{"compound": "Pd₃Au₂Al", "space_group": "Cmmm, #65", "system": "(010) slab, 12.4 Å slab", "method": "r²SCAN+SOC", "D(E) averaged from about 0.2 eV below to about 0.2 eV above E_F [states/eV per atom]": 0.276}
{"compound": "rhombohedral potassium niobate", "system": "La replacing K, site fraction 1/7", "method": "DFT-PBEsol", "substitution energy [eV]": -3.5}
{"compound": "Ta₆Ru₅Rh", "space_group": "C2/m, #12", "system": "(100) slab, 18.7 Å slab", "method": "r²SCAN+SOC", "D(E) averaged from about 0.2 eV below to about 0.2 eV above E_F [states/eV per atom]": 0.750}
{"compound": "BaMgAg₂V₂O₈", "space_group": "P-3, #147", "system": "Zr replacing vanadium, doped with 25% zirconium", "method": "SOGGA", "net spin magnetic moment per cell [μ_B]": 1, "maximum atom-resolved spin moment [μ_B]": 0.283}
{"compound": "CdCN₂ (cadmium cyanamide)", "space_group": "R-3m, #166", "system": "(10-10) slab, 4.1 Å slab", "method": "r²SCAN+D3(BJ)", "calculated E_gap [eV]": 0.0}
{"compound": "pyrite-type palladium pernitride", "system": "Sn replacing Pd, site fraction 1/16", "method": "DFT (r2SCAN)", "unit-cell edge length a [Å]": 5.004}
{"compound": "NbCoAl", "space_group": "I4mm, #107", "system": "W replacing Nb, site fraction 1/9", "method": "DFT-PBEsol", "substitution energy [eV]": 0.3}
{"compound": "Ni₂Cu₇", "space_group": "P-62m, #189", "system": "neutral antisite Cu on the Ni sublattice, 27-site supercell", "method": "DFT-PBEsol", "D(E) averaged from about 0.4 eV below to about 0.4 eV above E_F [states/eV per atom]": 0.581}
{"compound": "La₅LuO₉", "space_group": "P3m1, #156", "method": "DFT-PBEsol", "unit-cell edge length a [Å]": 3.856, "c lattice constant [Å]": 17.92}
{"compound": "BaMg₆Sn₂", "space_group": "P4/mmm, #123", "system": "neutral antisite Sn on the Mg sublattice (14-fold site), relative to the pure elements, supercell of 36 atoms", "method": "DFT-PBEsol", "defect formation enthalpy ΔH_f [eV]": -0.4}
{"compound": "Pd₂AuGa₂", "space_group": "P4/mbm, #127", "system": "(100) slab, 7.1 Å slab", "method": "hybrid DFT (HSE06)", "remark": "doubtful", "D(E) averaged from about 0.2 eV below to about 0.2 eV above E_F [states/eV per atom]": 0.385}
{"compound": "Zn₂CrAl₃O₈", "space_group": "R-3m, #166", "method": "DFT (r2SCAN)", "unit-cell edge length a [Å]": 5.727, "c lattice constant [Å]": 14.25}